Computed values

Crystal & Symmetry & Functional & Bulk modulus [GPa] \\
\hline
MgSO3 & R-3 & r2SCAN & 79 \\